Computed values

crystal & case & theory & remark & shortest cell edge in the pseudocubic setting [Å] & intermediate pseudocubic lattice parameter [Å] & longest pseudocubic lattice parameter [Å] \\
\hline
antipolar o-HfO2 (Pbca) with 6.25% Y cation substitution compensated by 1.56% vacancies on the O sublattice & in-plane lattice fixed to the polar phase's (111) plane at +1% biaxial strain, most stable orientation of this phase, one Hf30Y2O63 special quasirandom structure & r2SCAN+rVV10 & not checked against measurements & 5.062 & 5.089 & 5.247 \\
antipolar Pbca-ZrO2 with 3.12% of the host cations replaced by germanium and 3.12% by titanium & zero pressure, one Zr30GeTiO64 SQS & r2SCAN+rVV10 & not checked against measurements & 5.018 & 5.067 & 5.235 \\